Relaxed structures from a DFT study of Si on B's site at the perfect screw dislocation in BN (F-43m)

They can include metastable forms and reference structures, such as a clean host or a free molecule. Learned potentials proposed many of the starting structures, and made any amorphous part.

The defect in the perfect supercell (B287N288Si, charge +1), relaxed in r2SCAN:
576
Lattice="13.2641 -12.5055 0 13.2641 12.5055 0 0 0 10.2107" pbc="T T T"
N 13.267 -10.941 0
B 14.74 -10.422 0
N 10.318 -8.857 0
N 14.739 -8.859 0
B 11.792 -8.336 0
B 16.209 -8.341 0.001
N 7.369 -6.774 0
N 11.791 -6.774 0
N 16.209 -6.775 0.001
B 8.843 -6.253 0
B 13.263 -6.253 0
B 17.673 -6.26 0.005
N 8.843 -4.691 0
N 13.263 -4.69 0
N 17.665 -4.689 0.01
B 5.897 -4.17 0
B 10.316 -4.17 0
B 14.731 -4.167 0.001
B 19.109 -4.165 0.029
N 5.897 -2.607 0
N 10.317 -2.607 0
N 14.736 -2.605 0
N 19.153 -2.6 0.002
N 23.586 -2.601 0.002
B 2.953 -2.084 0
B 7.37 -2.087 0
B 11.789 -2.086 0
B 16.204 -2.08 0.002
B 20.613 -2.037 0.029
N 2.95 -0.521 0
N 7.37 -0.524 0
N 11.79 -0.523 0
N 16.209 -0.519 0
N 20.626 -0.501 0.01
N 25.059 -0.518 0
B 0.007 0.003 0.001
B 4.424 -0.003 0
B 8.843 -0.005 0
B 13.262 -0.001 0
B 17.679 0.006 0.002
B 22.11 0.015 0.005
N 4.423 1.561 0
N 8.843 1.559 0
N 13.263 1.563 0
N 17.683 1.565 0
N 22.108 1.568 0.001
B 5.895 2.077 0.001
B 10.317 2.077 0
B 14.736 2.085 0
B 19.156 2.091 0.001
B 23.584 2.09 0.001
N 5.894 3.643 0
N 10.317 3.642 0.001
N 14.737 3.648 0
N 19.158 3.649 0
B 7.367 4.152 0.002
B 11.793 4.163 0
B 16.211 4.17 0
B 20.633 4.171 0
N 7.367 5.726 0.002
N 11.792 5.731 0
N 16.212 5.732 0
B 8.857 6.204 0.025
B 13.27 6.252 0
B 17.687 6.253 0
N 13.269 7.817 0.001
N 17.687 7.816 0
B 10.368 8.34 0.025
B 14.746 8.338 0
N 14.742 9.901 0
B 11.805 10.429 0.002
N 8.898 7.778 0.095
B 12.53 -10.42 1.277
N 12.528 -8.858 1.276
N 16.949 -8.859 1.276
B 9.58 -8.335 1.277
B 14.001 -8.337 1.277
N 9.58 -6.775 1.276
N 14 -6.774 1.277
N 18.421 -6.774 1.277
B 6.633 -6.253 1.276
B 11.053 -6.253 1.276
B 15.47 -6.253 1.278
N 6.633 -4.691 1.276
N 11.053 -4.691 1.276
N 15.468 -4.689 1.279
N 19.891 -4.689 1.28
B 8.107 -4.17 1.276
B 12.525 -4.169 1.277
B 16.931 -4.166 1.284
B 21.366 -4.165 1.328
N 3.687 -2.605 1.276
N 8.107 -2.607 1.276
N 12.526 -2.606 1.276
N 16.943 -2.602 1.278
N 21.368 -2.6 1.28
B 5.161 -2.086 1.276
B 9.58 -2.087 1.276
B 13.997 -2.083 1.277
B 18.41 -2.075 1.284
B 22.849 -2.075 1.283
N 0.741 -0.52 1.277
N 5.16 -0.523 1.276
N 9.58 -0.524 1.276
N 13.999 -0.521 1.276
N 18.418 -0.516 1.278
N 22.844 -0.518 1.277
B 2.215 0 1.277
B 6.633 -0.004 1.277
B 11.053 -0.004 1.276
B 15.47 0.002 1.277
B 19.888 0.017 1.284
B 24.323 0.005 1.278
N 2.213 1.563 1.276
N 6.633 1.56 1.277
N 11.053 1.56 1.276
N 15.473 1.564 1.276
N 19.893 1.57 1.279
N 24.319 1.564 1.276
B 3.686 2.082 1.277
B 8.106 2.076 1.277
B 12.527 2.082 1.276
B 16.945 2.087 1.277
B 21.369 2.09 1.278
N 8.106 3.642 1.277
N 12.527 3.647 1.276
N 16.947 3.649 1.276
N 21.37 3.649 1.277
B 5.156 4.163 1.278
B 9.584 4.152 1.283
B 14.002 4.168 1.276
B 18.421 4.171 1.277
N 9.586 5.714 1.287
N 14.002 5.732 1.276
N 18.422 5.732 1.276
B 6.626 6.246 1.283
B 11.065 6.245 1.281
B 15.478 6.254 1.276
N 11.072 7.817 1.287
N 15.478 7.817 1.276
B 12.545 8.339 1.283
B 16.953 8.337 1.276
N 12.533 9.902 1.277
B 14.009 10.424 1.277
N 13.266 -10.942 2.553
B 14.74 -10.421 2.553
N 10.317 -8.858 2.553
N 14.739 -8.858 2.553
B 11.791 -8.337 2.553
B 16.211 -8.338 2.553
N 7.369 -6.774 2.553
N 11.79 -6.775 2.553
N 16.211 -6.773 2.553
B 8.843 -6.253 2.553
B 13.262 -6.253 2.553
B 17.68 -6.254 2.555
N 8.843 -4.691 2.553
N 13.262 -4.69 2.553
N 17.68 -4.688 2.554
B 5.897 -4.169 2.553
B 10.316 -4.17 2.553
B 14.731 -4.168 2.554
B 19.148 -4.164 2.56
N 5.897 -2.606 2.553
N 10.317 -2.607 2.553
N 14.735 -2.604 2.553
N 19.155 -2.602 2.554
N 23.582 -2.603 2.553
B 2.953 -2.084 2.553
B 7.37 -2.087 2.553
B 11.789 -2.086 2.553
B 16.204 -2.08 2.554
B 20.626 -2.074 2.56
N 2.95 -0.521 2.553
N 7.37 -0.523 2.553
N 11.79 -0.523 2.552
N 16.208 -0.518 2.553
N 20.63 -0.516 2.554
N 25.056 -0.52 2.553
B 0.005 0.002 2.553
B 4.424 -0.002 2.553
B 8.843 -0.005 2.553
B 13.262 -0.001 2.553
B 17.679 0.006 2.554
B 22.106 0.006 2.555
N 4.423 1.562 2.553
N 8.843 1.56 2.553
N 13.263 1.563 2.552
N 17.683 1.566 2.553
N 22.106 1.565 2.553
B 5.896 2.08 2.553
B 10.318 2.077 2.554
B 14.736 2.085 2.553
B 19.155 2.091 2.554
B 23.582 2.087 2.553
N 5.896 3.646 2.553
N 10.318 3.64 2.555
N 14.737 3.648 2.552
N 19.158 3.65 2.553
B 7.368 4.162 2.554
B 11.793 4.163 2.554
B 16.211 4.17 2.553
B 20.632 4.171 2.553
N 7.368 5.731 2.553
N 11.793 5.73 2.554
N 16.212 5.732 2.552
B 8.842 6.244 2.56
B 13.27 6.252 2.554
B 17.687 6.254 2.553
N 8.843 7.817 2.568
N 13.272 7.817 2.555
N 17.687 7.816 2.552
B 10.325 8.341 2.56
B 14.746 8.338 2.554
N 14.742 9.901 2.553
B 11.797 10.426 2.554
B 12.53 -10.42 3.829
N 12.528 -8.858 3.829
N 16.949 -8.858 3.829
B 9.58 -8.336 3.829
B 14.001 -8.337 3.829
N 9.58 -6.775 3.829
N 14.001 -6.774 3.829
N 18.421 -6.773 3.829
B 6.633 -6.252 3.829
B 11.053 -6.253 3.829
B 15.471 -6.253 3.829
B 19.891 -6.254 3.829
N 6.633 -4.69 3.829
N 11.053 -4.691 3.829
N 15.471 -4.689 3.829
N 19.892 -4.687 3.829
B 8.107 -4.17 3.829
B 12.524 -4.169 3.829
B 16.94 -4.166 3.829
B 21.367 -4.165 3.829
N 3.687 -2.605 3.829
N 8.107 -2.607 3.829
N 12.526 -2.606 3.829
N 16.944 -2.603 3.829
N 21.367 -2.601 3.829
B 5.161 -2.086 3.829
B 9.58 -2.087 3.829
B 13.996 -2.083 3.829
B 18.413 -2.078 3.829
B 22.844 -2.078 3.829
N 0.739 -0.52 3.829
N 5.16 -0.522 3.829
N 9.58 -0.524 3.829
N 13.999 -0.52 3.829
N 18.418 -0.517 3.829
N 22.843 -0.519 3.829
B 2.215 0 3.829
B 6.633 -0.004 3.829
B 11.053 -0.004 3.829
B 15.47 0.003 3.829
B 19.891 0.008 3.829
B 24.32 0.004 3.829
N 2.213 1.563 3.829
N 6.633 1.561 3.829
N 11.054 1.559 3.829
N 15.472 1.565 3.829
N 19.894 1.567 3.829
N 24.318 1.563 3.829
B 3.686 2.083 3.829
B 8.106 2.078 3.829
B 12.527 2.081 3.829
B 16.945 2.088 3.829
B 21.369 2.088 3.829
N 8.106 3.645 3.829
N 12.528 3.646 3.829
N 16.947 3.649 3.829
N 21.37 3.648 3.829
B 5.157 4.165 3.829
B 9.581 4.16 3.829
B 14.003 4.168 3.829
B 18.421 4.172 3.829
N 9.581 5.728 3.829
N 14.003 5.732 3.829
N 18.422 5.733 3.829
B 11.058 6.25 3.829
B 15.479 6.253 3.829
N 11.057 7.817 3.829
N 15.479 7.817 3.829
B 12.536 8.339 3.829
B 16.953 8.337 3.829
N 12.53 9.902 3.829
B 14.007 10.423 3.829
N 13.266 -10.942 5.105
B 14.74 -10.421 5.105
N 10.317 -8.858 5.105
N 14.739 -8.858 5.105
B 11.791 -8.337 5.105
B 16.211 -8.338 5.105
N 7.369 -6.774 5.105
N 11.79 -6.775 5.105
N 16.211 -6.773 5.105
B 8.843 -6.253 5.105
B 13.262 -6.253 5.105
B 17.68 -6.254 5.103
N 8.843 -4.691 5.105
N 13.262 -4.69 5.105
N 17.68 -4.688 5.104
B 5.897 -4.169 5.105
B 10.316 -4.17 5.105
B 14.731 -4.168 5.104
B 19.148 -4.164 5.098
N 5.897 -2.606 5.105
N 10.317 -2.607 5.105
N 14.735 -2.604 5.105
N 19.155 -2.602 5.104
N 23.582 -2.603 5.104
B 2.953 -2.084 5.105
B 7.37 -2.087 5.105
B 11.789 -2.086 5.105
B 16.204 -2.08 5.104
B 20.626 -2.074 5.098
N 2.95 -0.521 5.105
N 7.37 -0.523 5.105
N 11.79 -0.523 5.105
N 16.208 -0.518 5.105
N 20.63 -0.516 5.104
N 25.056 -0.52 5.105
B 0.005 0.002 5.105
B 4.424 -0.002 5.105
B 8.843 -0.005 5.105
B 13.262 -0.001 5.105
B 17.679 0.006 5.104
B 22.106 0.006 5.103
N 4.423 1.562 5.105
N 8.843 1.56 5.105
N 13.263 1.563 5.105
N 17.683 1.566 5.105
N 22.106 1.565 5.105
B 5.896 2.08 5.105
B 10.318 2.077 5.104
B 14.736 2.085 5.105
B 19.155 2.091 5.104
B 23.582 2.087 5.105
N 5.896 3.646 5.105
N 10.318 3.641 5.103
N 14.737 3.648 5.105
N 19.158 3.65 5.105
B 7.368 4.162 5.104
B 11.793 4.163 5.104
B 16.211 4.17 5.105
B 20.632 4.171 5.105
N 7.368 5.731 5.104
N 11.793 5.73 5.104
N 16.212 5.732 5.105
B 8.842 6.244 5.098
B 13.27 6.252 5.104
B 17.687 6.254 5.105
N 8.843 7.817 5.09
N 13.272 7.817 5.103
N 17.687 7.816 5.105
B 10.325 8.341 5.098
B 14.746 8.338 5.104
N 14.742 9.901 5.105
B 11.797 10.426 5.104
B 21.366 -4.165 6.33
B 12.53 -10.42 6.381
N 12.528 -8.858 6.381
N 16.949 -8.859 6.381
B 9.58 -8.335 6.381
B 14.001 -8.337 6.381
N 9.58 -6.775 6.381
N 14 -6.774 6.381
N 18.421 -6.774 6.381
B 6.633 -6.253 6.381
B 11.053 -6.253 6.381
B 15.47 -6.253 6.38
N 6.633 -4.691 6.382
N 11.053 -4.691 6.381
N 15.468 -4.689 6.378
N 19.891 -4.689 6.378
B 8.107 -4.17 6.382
B 12.525 -4.169 6.381
B 16.931 -4.166 6.374
N 3.687 -2.605 6.381
N 8.107 -2.607 6.382
N 12.526 -2.606 6.382
N 16.943 -2.602 6.379
N 21.368 -2.6 6.378
B 5.161 -2.086 6.381
B 9.58 -2.087 6.381
B 13.997 -2.083 6.381
B 18.41 -2.075 6.374
B 22.849 -2.075 6.375
N 0.741 -0.52 6.381
N 5.16 -0.523 6.381
N 9.58 -0.524 6.381
N 13.999 -0.521 6.382
N 18.418 -0.516 6.379
N 22.844 -0.518 6.381
B 2.215 0 6.381
B 6.633 -0.004 6.381
B 11.053 -0.004 6.381
B 15.47 0.002 6.381
B 19.888 0.017 6.374
B 24.323 0.005 6.38
N 2.213 1.563 6.381
N 6.633 1.56 6.381
N 11.053 1.56 6.381
N 15.473 1.564 6.382
N 19.893 1.57 6.379
N 24.319 1.564 6.381
B 3.686 2.082 6.381
B 8.106 2.076 6.381
B 12.527 2.082 6.381
B 16.945 2.087 6.381
B 21.369 2.09 6.38
N 8.106 3.642 6.38
N 12.527 3.647 6.381
N 16.947 3.649 6.382
N 21.37 3.649 6.381
B 5.156 4.163 6.38
B 9.584 4.152 6.375
B 14.002 4.168 6.381
B 18.421 4.171 6.381
N 9.586 5.714 6.371
N 14.002 5.732 6.381
N 18.422 5.732 6.382
B 6.626 6.246 6.375
B 11.065 6.245 6.377
B 15.478 6.254 6.381
N 11.072 7.817 6.371
N 15.478 7.817 6.381
B 12.545 8.339 6.375
B 16.953 8.337 6.381
N 12.533 9.902 6.38
B 14.009 10.424 6.381
N 17.665 -4.689 7.648
B 19.109 -4.165 7.628
B 20.613 -2.037 7.628
N 20.626 -0.501 7.648
B 8.857 6.204 7.633
N 8.898 7.777 7.563
B 10.368 8.34 7.633
N 13.267 -10.941 7.658
B 14.74 -10.422 7.657
N 10.318 -8.857 7.658
N 14.739 -8.859 7.658
B 11.792 -8.336 7.658
B 16.209 -8.341 7.657
N 7.369 -6.774 7.658
N 11.791 -6.774 7.658
N 16.209 -6.775 7.657
B 8.843 -6.253 7.658
B 13.263 -6.253 7.658
B 17.673 -6.26 7.652
N 8.843 -4.691 7.658
N 13.263 -4.69 7.658
B 5.897 -4.17 7.658
B 10.316 -4.17 7.658
B 14.731 -4.167 7.657
N 5.897 -2.607 7.658
N 10.317 -2.607 7.658
N 14.736 -2.605 7.658
N 19.153 -2.6 7.655
N 23.586 -2.601 7.656
B 2.953 -2.084 7.658
B 7.37 -2.087 7.658
B 11.789 -2.086 7.658
B 16.204 -2.08 7.656
N 2.95 -0.521 7.658
N 7.37 -0.524 7.658
N 11.79 -0.523 7.658
N 16.209 -0.519 7.658
N 25.059 -0.518 7.657
B 0.007 0.003 7.657
B 4.424 -0.003 7.658
B 8.843 -0.005 7.658
B 13.262 -0.001 7.658
B 17.679 0.006 7.656
B 22.11 0.015 7.652
N 4.423 1.561 7.658
N 8.843 1.559 7.658
N 13.263 1.563 7.658
N 17.683 1.565 7.658
N 22.107 1.568 7.657
B 5.895 2.077 7.657
B 10.317 2.077 7.658
B 14.736 2.085 7.658
B 19.156 2.091 7.657
B 23.584 2.09 7.657
N 5.894 3.643 7.657
N 10.317 3.642 7.657
N 14.737 3.648 7.658
N 19.158 3.649 7.658
B 7.367 4.152 7.656
B 11.793 4.163 7.657
B 16.211 4.17 7.658
B 20.633 4.171 7.658
N 7.367 5.726 7.656
N 11.792 5.731 7.657
N 16.212 5.732 7.658
B 13.27 6.252 7.657
B 17.687 6.253 7.658
N 13.269 7.817 7.657
N 17.687 7.816 7.658
B 14.746 8.338 7.658
N 14.742 9.901 7.658
B 11.805 10.429 7.656
B 12.532 -10.417 8.934
N 12.53 -8.857 8.934
N 16.946 -8.864 8.934
B 9.581 -8.335 8.934
B 14.002 -8.337 8.934
N 9.58 -6.774 8.934
N 14.001 -6.774 8.934
N 18.409 -6.791 8.934
B 6.633 -6.253 8.934
B 11.054 -6.253 8.934
B 15.47 -6.254 8.934
N 6.633 -4.691 8.934
N 11.054 -4.691 8.934
N 15.47 -4.689 8.934
N 19.783 -4.728 8.934
B 8.107 -4.17 8.934
B 12.525 -4.169 8.934
B 16.932 -4.165 8.934
Si 21.368 -4.167 8.934
N 3.687 -2.606 8.934
N 8.107 -2.607 8.934
N 12.527 -2.606 8.934
N 16.945 -2.603 8.934
N 21.369 -2.485 8.934
B 5.161 -2.086 8.934
B 9.58 -2.087 8.934
B 13.997 -2.083 8.934
B 18.41 -2.075 8.934
B 22.879 -2.038 8.934
N 0.741 -0.52 8.934
N 5.16 -0.523 8.934
N 9.58 -0.524 8.934
N 14 -0.521 8.934
N 18.419 -0.517 8.934
N 22.856 -0.501 8.934
B 2.215 0 8.934
B 6.633 -0.005 8.934
B 11.053 -0.004 8.934
B 15.471 0.002 8.934
B 19.887 0.015 8.934
B 24.33 0.015 8.934
N 2.212 1.562 8.934
N 6.633 1.56 8.934
N 11.053 1.56 8.934
N 15.473 1.564 8.934
N 19.894 1.568 8.934
N 24.323 1.569 8.934
B 3.684 2.079 8.934
B 8.106 2.075 8.934
B 12.527 2.081 8.934
B 16.946 2.087 8.934
B 21.369 2.09 8.934
N 8.106 3.643 8.934
N 12.527 3.647 8.934
N 16.947 3.648 8.934
N 21.37 3.648 8.934
B 5.15 4.153 8.934
B 9.582 4.152 8.934
B 14.002 4.168 8.934
B 18.421 4.171 8.934
N 9.582 5.726 8.934
N 14.002 5.732 8.934
N 18.422 5.732 8.934
B 6.601 6.204 8.934
B 11.064 6.246 8.934
B 15.478 6.253 8.934
N 11.06 7.816 8.934
N 15.478 7.817 8.934
B 12.544 8.34 8.934
B 16.953 8.337 8.934
N 12.532 9.902 8.934
B 14.01 10.424 8.934
